DFT results

1. tetragonal Sr₂Pt₃InSn₄ (No. 115): r²SCAN ρ × λ (worst axis) 25.8 ×10⁻¹⁶ Ω m²
2. orthorhombic PdPtAg₁₄ (No. 38): r²SCAN ρ × λ (worst axis) 12.5 ×10⁻¹⁶ Ω m²
3. monoclinic Sc₃Au₄Al₂ (No. 12): r²SCAN ρ × λ (worst axis) 25.3 ×10⁻¹⁶ Ω m²
4. tetragonal EuCo₂Si₂ (No. 139): r²SCAN ρ × λ (worst axis) 18.4 ×10⁻¹⁶ Ω m², charge-current spin polarization Pj -15 %
5. tetragonal Sc₂Ge (No. 129): r²SCAN ρ × λ (worst axis) 37.3 ×10⁻¹⁶ Ω m², charge-current spin polarization Pj -2 %
6. monoclinic Hf₃Ni₂Rh₂As₄ (No. 6): r²SCAN ρ × λ (worst axis) 66.7 ×10⁻¹⁶ Ω m²
7. tetragonal MgTaCo₂ (No. 123): r²SCAN ρ × λ (worst axis) 52.0 ×10⁻¹⁶ Ω m²
8. tetragonal HfMnAl₅ (No. 123): r²SCAN ρ × λ (worst axis) 40.1 ×10⁻¹⁶ Ω m²
9. monoclinic BaAu₄Ga (No. 12): r²SCAN ρ × λ (worst axis) 24.5 ×10⁻¹⁶ Ω m²
10. hexagonal Y₂FeAl₃ (No. 194): r²SCAN ρ × λ (worst axis) 32.5 ×10⁻¹⁶ Ω m²
11. orthorhombic Ca₃Pt₃CuAs₄ (No. 47): r²SCAN ρ × λ (worst axis) 32.9 ×10⁻¹⁶ Ω m²
12. rhombohedral MgRh₃Ge₇ (No. 167): r²SCAN ρ × λ (worst axis) 50.8 ×10⁻¹⁶ Ω m²
13. tetragonal La₂Rh₃PdGa₄ (No. 115): r²SCAN ρ × λ (worst axis) 30.0 ×10⁻¹⁶ Ω m²
14. orthorhombic Pd₂RhSe₂ (No. 72): r²SCAN ρ × λ (worst axis) 24.7 ×10⁻¹⁶ Ω m²
15. tetragonal Sc₄CuIn₃ (No. 123): r²SCAN ρ × λ (worst axis) 23.8 ×10⁻¹⁶ Ω m²
16. YMg14Cu (P-6m2): r²SCAN ρ × λ (worst axis) 40.8 ×10⁻¹⁶ Ω m²
17. orthorhombic NbPtGe (No. 62): r²SCAN ρ × λ (worst axis) 23.5 ×10⁻¹⁶ Ω m²
18. Sc8Ga2Si (C2/m): r²SCAN ρ × λ (worst axis) 45.5 ×10⁻¹⁶ Ω m², charge-current spin polarization Pj -13 %
19. tetragonal FeCoRh₆ (No. 123): r²SCAN ρ × λ (worst axis) 7.99 ×10⁻¹⁶ Ω m², charge-current spin polarization Pj 20 %
20. monoclinic La₃Ag₂Ga₄ (No. 12): r²SCAN ρ × λ (worst axis) 35.7 ×10⁻¹⁶ Ω m²
21. monoclinic La₃ZnAl₃ (No. 12): r²SCAN ρ × λ (worst axis) 44.6 ×10⁻¹⁶ Ω m², charge-current spin polarization Pj 9 %
22. monoclinic FeCo₃Ir (No. 12): r²SCAN ρ × λ (worst axis) 10.2 ×10⁻¹⁶ Ω m², charge-current spin polarization Pj 38 %
23. tetragonal La₃ZnIn₂ (No. 123): r²SCAN ρ × λ (worst axis) 25.1 ×10⁻¹⁶ Ω m²
24. tetragonal ScPd₇Ge₂ (No. 139): r²SCAN ρ × λ (worst axis) 20.6 ×10⁻¹⁶ Ω m²